Simulation summary

Task: estimate the r2SCAN+rVV10 result for K-doped tetragonal (P42/nmc) Hf0.5Zr0.5O2 with K on 6.25% of cation sites and compensating vacancies on 4.69% of O sites (stress-free, one quasi-random Hf15Zr15K2O61 cell) (remark: the tetragonal cell is distorted, and is tetragonal only on average).
Answer: CN_eff(K) 6.9, average bond distance of K to its bonded neighbors 2.569 angstrom, CN_eff(Hf) 6.5, average bond distance of Hf to its bonded neighbors 2.126 angstrom, CN_eff(Zr) 6.6 and average bond distance of Zr to its bonded neighbors 2.145 angstrom